First-principles data

crystal, space group, method, remark, result
Pd4AlSi, Pnma, r²SCAN, -, imaginary part of the interband dielectric function at 3 eV 11; imaginary part of the interband dielectric function at 5 eV 6.7
olivine LiNiAsO4, -, r²SCAN+U, -, electric field gradient (EFG) V_zz at lithium nuclei -0.094 ×10²¹ V/m²; quadrupole asymmetry parameter for lithium 0.94; Li quadrupolar coupling constant C_Q (absolute value) 0.091 MHz; position of the highest-frequency peak in the lithium NQR spectrum 0.052 MHz; electric field gradient (EFG) V_zz at nickel nuclei -1.47 ×10²¹ V/m²; quadrupole asymmetry parameter for nickel 0.26
C6H18HgMnN4Sb2Se5, P-1, r²SCAN+rVV10, -, closest N–H contact distance 1.02 Å; closest H–C contact distance 1.09 Å; closest N–C contact distance 1.47 Å; closest N–Mn contact distance 2.16 Å; closest Sb–Se contact distance 2.56 Å; closest Mn–Se contact distance 2.59 Å
BaErAgSe3, Cmcm, r²SCAN+rVV10 shifted to the HSE06 gap, 4f levels left out, calculated E_onset − E_g 0.45 eV; direct-transition absorption onset at α = 10 × 10⁴ cm⁻¹ 3.63 eV; 589 nm absorption coefficient due to k-conserving transitions 0.00 per μm; theoretical maximum power conversion efficiency of a 0.5 μm thick solar cell from direct absorption 9.3 %
BiNiPaO6, P312, HSE, -, magnitude of the largest Ni magnetic moment within atomic spheres 1.72 μB
CrFe14Co, Cmmm, r²SCAN, -, Co quadrupolar coupling constant C_Q (absolute value) 37.2 MHz; position of the highest-frequency peak in the cobalt NQR spectrum 7.94 MHz
FeRh2Pt5, Fmmm, r²SCAN, -, abs(m_spin) on Fe (SOC) 3.48 μB; abs(m_spin) on Rh (SOC) 0.86 μB; abs(m_spin) on Pt (SOC) 0.35 μB; net spin magnetic moment including spin–orbit interaction 6.71 μB per formula unit
K3AgMnCl6, R-3c, HSE, -, magnitude of the largest Mn magnetic moment within atomic spheres 4.50 μB
Ba4Pt3Cu, Pmm2, r²SCAN, -, 450 nm reflectance 41 %; 550 nm reflectance 42 %; 633 nm reflectance 39 %; 650 nm reflectance 38 %
C8H8BrNO, P-1, r²SCAN+rVV10, -, number of electrons in occupied 2p states per C atom 2.8; mean energy of the filled carbon 2p states measured from the valence band edge -4.79 eV; number of electrons in occupied 1s states per H atom 0.6; mean energy of the filled hydrogen 1s states measured from the valence band edge -5.53 eV; number of electrons in occupied 2p states per O atom 4.5; mean energy of the filled oxygen 2p states measured from the valence band edge -4.51 eV
Rb2AgGaF6, Fm-3m, r²SCAN+SOC, -, SOC-induced valence-band spin splitting 0.00 meV; valence-band spin-splitting coefficient α 0.00 eV Å; spin splitting of the conduction band 0.00 meV; conduction-band spin-splitting constant α 0.00 eV Å
Ti2Ta4In3C3, C2/c, r²SCAN, -, closest Ta–C contact distance 2.15 Å; closest Ti–C contact distance 2.15 Å; closest Ti–In contact distance 3.00 Å
CsAsP2O8, P-3, r²SCAN, -, number of electrons in occupied 3p states per P atom 1.1; mean energy of the filled phosphorus 3p states measured from the valence band edge -5.26 eV; number of electrons in occupied 2p states per O atom 5.0; mean energy of the filled oxygen 2p states measured from the valence band edge -2.82 eV
BaMgZn2Ge2, P-3m1, r²SCAN, -, average Bader volume per Ba atom 27.9 Å³; average Bader volume per Mg atom 6.5 Å³; average Bader volume per Zn atom 19.5 Å³; average Bader volume per Ge atom 29.1 Å³
Ta5WAs2, Immm, r²SCAN, -, volume 17.7 A^3/atom
Na2Mg3SnAs4, Cm, r²SCAN+rVV10, -, volume 23.9 A^3/atom